Simulation summary

crystal; case; method; remark; adsorption energy before reaction (negative if bound) [eV]; reaction energy (from the separated reactants to the product) [eV]
silicon (100) surface in the 2×1 reconstruction with one chlorine atom at each end of every dimer; "etch step (*Si)2(*SiCl)SiCl + HCl(g) → (*Si)2SiCl2 + *SiHCl (HCl breaking the Si-Si dimer bond; biaxially strained by +2%), in-plane cell area of 1.23 nm²"; r2SCAN+rVV10; not checked against measurements; -0.16; -0.34